{"formula": "Pt10NiPd", "sg": "Cm", "xc": "GGA-PBEsol", "mean distance from Ni to its 12 nearest neighbours [Å]": 2.732, "mean distance from Pd to its 12 nearest neighbours [Å]": 2.747}
{"formula": "orthorhombic Ni2Cu2Au5", "sg": "Imm2", "xc": "GGA-PBEsol", "mean distance from Ni to its 12 nearest neighbours [Å]": 2.711}
{"formula": "monoclinic Ni6PtFe2", "sg": "C2/m", "xc": "GGA-PBEsol", "mean distance from Ni to its 12 nearest neighbours [Å]": 2.502}
{"formula": "orthorhombic NiAlMoW5", "sg": "Pmm2", "xc": "r²SCAN", "mean distance from Ni to its 12 nearest neighbours [Å]": 2.755}
{"formula": "monoclinic PtNi2Co8", "sg": "C2/m", "xc": "r²SCAN", "mean distance from Ni to its 12 nearest neighbours [Å]": 2.483, "mean distance from Pt to its 12 nearest neighbours [Å]": 2.564}
{"formula": "monoclinic Ni2Pt3Fe4", "sg": "C2/m", "xc": "GGA-PBEsol", "mean distance from Ni to its 12 nearest neighbours [Å]": 2.603}
{"formula": "monoclinic Ni3Co3FeMn", "sg": "C2/m", "xc": "GGA-PBEsol", "mean distance from Ni to its 12 nearest neighbours [Å]": 2.464}
{"formula": "orthorhombic Ag3Pd4Ni", "sg": "Fmmm", "xc": "GGA-PBEsol", "mean distance from Ni to its 12 nearest neighbours [Å]": 2.735}
{"formula": "monoclinic Al4Cu6NiCo", "sg": "C2/m", "xc": "GGA-PBEsol", "mean distance from Ni to its 12 nearest neighbours [Å]": 2.573, "mean distance from Co to its 12 nearest neighbours [Å]": 2.575}